Calculated properties

DD-r2SCAN gives Be on Ga's site next to Zn on Ga's site in wurtzite GaN (P63mc) (net spin 1 μB at charge +1 and 0 μB at charge 0) (remark: one charge is never the lowest (negative U)) a donor level (1+/0) above Ev of 0.83 eV and a donor level (1+/0) below Ec of 2.86 eV.